DFT results

1. TaW4N5 (Cm): SOGGA DOS within ~0.4 eV of EF 0.441 states/eV per atom
2. Pt2NiGe4 (R-3m), neutral vacant Ge site (Va_Ge) (6-fold site), 28-atom cell: r²SCAN+rVV10 DOS within ~0.4 eV of EF 0.362 states/eV per atom
3. K2NaCoN6O12 (Fm-3), neutral vacant O site (Va_O), 44-atom cell, from the pure elements: HSE06 energy of formation 2.10 eV
4. MgNi2Al (Fm-3m), neutral Ni-on-Al antisite, 32-atom cell, from the pure elements: HSE06 (remark: doubtful: it includes the strain energy of another functional's geometry) energy of formation 1.96 eV